crystal, symmetry, system, method, result, experiment
ramsdellite TiO2, Pnma, "(100) surface, 14.1 Å film", DFT (PBEsol), surface energy γ 0.57 J/m^2, "TiO2 (rutile, P42/mnm): mean surface energy 2.2 J/m² (anhydrous surface)"
In3Al2P5, "C2/m, No. 12", "Zn_Al defect, 1 in 6", r²SCAN+rVV10, substitution energy 1.05 eV, -
Fe2Co3Ni2, -, "(100)-cut slab, about 8 Å thick (on the ordered crystal's own axes)", DFT (PBEsol), mean density of states in a window of roughly ±0.2 eV centred on EF 0.997 states/eV per atom; spin polarization P close to the Fermi level -66.54 %; maximum local spin moment 2.981 μB, -
RbAgS3, "C2/c, No. 15", -, r2SCAN meta-GGA, electron band mass 0.49 m_0, -
Sr3SbO6, "R-3, No. 148", "Ta_Sr defect (site 1 of 2), 1 in 12", MACE-MPA-0 (machine-learned potential), substitution energy -7.12 eV, -
(110)-oriented Ti2MoCu surface, "Fm-3m, No. 225", 4.3 Å film, DFT (PBEsol), vacuum work function 4.30 eV, -
Co3Cu, "Pmmn, No. 59", -, r2SCAN meta-GGA, E_form 0.07 eV per atom, -
TiSn2TaSe6S2, Pm, -, rev-vdW-DF2, "mean density of states in a window of roughly ±0.4 eV centred on EF 0.293 states/eV per atom; E_mix (ref. TiSn2TaS8 and TiSn2TaSe8, both P2/m) -9.244 meV per atom", -